chromium monoboride (010)/silicon carbide (100) (F$\bar{4}$3m) stack / r2SCAN+rVV10 (remark: this method failed a lab check: work of separation) / work of separation 4.91 J/m²
Se in place of Si at the interface of SiO2 on Si(110), graded model, 1.59×10¹⁴ per cm² / r²SCAN (remark: another sort of site lies lower; energies inside the oxide are probably several eV too high; a lone dopant may differ; an idealized interface; this method failed its lab check) / energy relative to the main interface site (in place of Si, in the interior of SiO2) 7.98 eV / energy relative to the main interface site (in place of O, in the interior of SiO2) -0.95 eV
crystalline Ir$_3$Ni in contact with amorphous hafnium oxide, with 7 O/nm² at the interface / r²SCAN (remark: a learned potential made the glass) / work function of the parted electrode 6.376 eV / unrelaxed work of separation 1.793 J/m²
F-43m BeTe(110) on P-4m2 Ga2AsP(100) [zincblende (110)] / r2SCAN+rVV10 (remark: not checked against measurements) / valence offset (film less substrate) 0.05 eV / conduction offset (film less substrate) 0.69 eV